monoclinic MgHgGeSe₄ in #5 was studied in WC (remark: doubtful: it includes the strain energy of another functional's geometry), where its mixing energy relative to Hg₂GeSe₄ and Mg₂GeSe₄ in the I4̄ structure equals -1.342 meV/atom.